Simulation summary

Crystal  Symmetry  System  Theory  Result
La$_{4}$GaSn$_{3}$  Pmm2, orthorhombic  Pb substitutional on Ga, site fraction 1/4  r2SCAN+SOC  mean density of states in a window of roughly ±0.4 eV centred on E$_{F}$ 0.756 states/eV per atom
SrYZn$_{2}$Ga$_{2}$  P-3m1, trigonal  neutral Ga-on-Y antisite defect, 24 atoms per supercell  HSE06  mean density of states in a window of roughly ±0.4 eV centred on E$_{F}$ 0.367 states/eV per atom
dinickel germanide  P6$_{3}$/mmc, hexagonal  Al substitutional on Ni (14-fold site), dopant: Al, 8.33%  WC  mean density of states in a window of roughly ±0.4 eV centred on E$_{F}$ 0.489 states/eV per atom
SrPdAuAsSb  P4/nmm  -  HSEsol  mean density of states in a window of roughly ±0.4 eV centred on E$_{F}$ 0.324 states/eV per atom
BaAg$_{3}$Te$_{3}$  R-3, rhombohedral  neutral Ag monovacancy, 28 atoms per supercell  PBEsol  mean density of states in a window of roughly ±0.4 eV centred on E$_{F}$ 0.657 states/eV per atom
Zr5ZnSb3  P63/mcm  -  HSE06  mean density of states in a window of roughly ±0.4 eV centred on E$_{F}$ 0.381 states/eV per atom
MoCrPt$_{14}$  P4/mmm, tetragonal  neutral Pt monovacancy (site 3 of 5), 32 atoms per supercell  r2SCAN+rVV10  mean density of states in a window of roughly ±0.4 eV centred on E$_{F}$ 1.113 states/eV per atom; spin polarization near E$_{F}$ 12.48 %; maximum local spin moment 3.174 μ_B
Si$_{2}$CGe  Pmm2, orthorhombic  B substitutional on Si (site 6 of 6), site fraction 1/24  GFN1-xTB (tight binding)  mean density of states in a window of roughly ±0.4 eV centred on E$_{F}$ 0.123 states/eV per atom